{"compound": "hexagonal Ba2RbPCl2", "space_group": "P-6m2, #187", "method": "PBE", "remark": "doubtful", "hole eff. mass (directional harmonic avg.) [m_0]": 5.052}
{"compound": "orthorhombic Sn4Pd", "space_group": "Ccce, #68", "system": "(001) face, d_slab = 6.5 Å", "method": "r²SCAN", "remark": "doubtful: it includes the strain energy of another functional's geometry", "surface energy [J m-2]": 0.60}